Simulation summary

[LDA] CaAl2C2 (P-3m1): lowest optical phonon at the zone centre (negative if imaginary) = 206.2 cm⁻¹
[HSE06] TaNbCr4C4N2 (Imm2): volume = 9.0 Å³ per atom
[PBEsol] VRh (Cmmm), +4.5% biaxial strain in the (100) plane, other dimensions held: density of states within about 0.2 eV of the Fermi level = 0.854 states/eV per atom, mean Fermi velocity = 2.315 10⁵ m/s, energy relative to the unstrained cell = 81.39 meV/atom, mean in-plane stress, positive in tension = 19.77 GPa
[PBEsol] Sc2Mn2Ni3Ru (Fmmm) (remark: without LO-TO splitting): highest zone-center phonon frequency = 298 cm⁻¹
[N12] Ag2Sb2O7 (C2/m) (remark: doubtful: it relaxed to a cell whose proportions differ from the given one's by over 8%): formation energy = -0.75 eV per atom
[r2SCAN] Sc3Sb2Se (Immm), ε_[100] = -2.4%, uniaxial: volume = 23.5 Å³ per atom
[HSE06] TaVMoRu (F-43m): formation energy = -0.40 eV per atom
[HSE06] Ta2V2CN (P-3m1): density of states within about 0.2 eV of the Fermi level = 0.330 states/eV per atom, shear modulus (Hill average) = 136.8 GPa, Young's modulus (Hill average) = 349.7 GPa, elastic constant C11 = 498.6 GPa, elastic constant C12 = 139.3 GPa, elastic constant C13 = 146.5 GPa
[PET-OMat-S (machine-learned potential)] HfV2Si6 (C222): shear modulus (Hill average) = 110.0 GPa, Young's modulus (Hill average) = 268.6 GPa, Poisson's ratio (Hill average) = 0.221, longitudinal speed of sound in a polycrystal = 7.195 km/s, transverse speed of sound in a polycrystal = 4.308 km/s, elastic Debye temperature = 589.3 K
[PBEsol] AlB3Sb4 (R3m): bulk modulus = 80 GPa
[r2SCAN] spinel CdAl2O4 (Fd-3m), [110]–[001] shear strain: +1.5%: mean distance to the nearest neighbour = 1.961 Å, shortest distance from Al to its first shell of neighbours = 1.932 Å, longest distance from Al to its first shell of neighbours = 1.947 Å
[PBEsol] AgCd2GaTe4 (I-42m): formation energy = -0.30 eV per atom